{"compound": "the reaction RuCp2* → Ru(Cp)* + (Cp)* on Al-terminated RuAl(100) precovered with 22.3 Ru per nm²", "system": "1.61 nm² cell", "method": "rev-vdW-DF2", "remark": "the program warned about an electronic state; the search may have missed a lower arrangement of the layer", "d(Ru–C) at the transition state for the bond being cleaved [Å]": 2.86, "rigid-slab imaginary frequency at the first-order saddle point, given as a positive number [cm⁻¹]": 35, "q_ads(TS), net Bader charge [e]": -0.84, "ZPVE correction to the forward barrier height [eV]": 0.01}
{"compound": "reaction Ru(C2H5)Cp(CO)2* → Ru(C2H5)Cp(CO)* + CO* on Ru(10-15) precovered with 4.1 C2H5 per nm²", "system": "A = 1.69 nm²", "method": "rev-vdW-DF2", "d(Ru–C) at the transition state for the bond being cleaved [Å]": 3.09, "rigid-slab imaginary frequency at the first-order saddle point, given as a positive number [cm⁻¹]": 50, "q_ads(TS), net Bader charge [e]": -0.95, "ZPVE correction to the forward barrier height [eV]": -0.02}